Simulation summary

Task: estimate the PET-OMat-S (machine-learned potential) result for ScIn3N4 [Pm-3m].
Answer: heat of formation -0.26 eV per atom

Q: What does DFT (PBE) give for hexagonal LiO [P63/mmc, No. 194]?
A: The average ε∞ is 3.161, the orientationally averaged refractive index in the long-wavelength limit is 1.778 and the birefringence (ne − no) is 0.335.

Task: estimate the PET-OMAD-S+D3(BJ) (machine-learned potential) result for a two-dimensional (2D) nanosheet of LiBiBr4 [C2/m, No. 12] (layer count 2).
Answer: energy of cleavage 0.32 J m⁻²

Task: estimate the DFT (PBE) result for neutral Te(S) in Sn3STe2 [P-3m1, No. 164] (24-site supercell, all Δμ = 0 relative to the elemental phases).
Answer: ΔEf 0.35 eV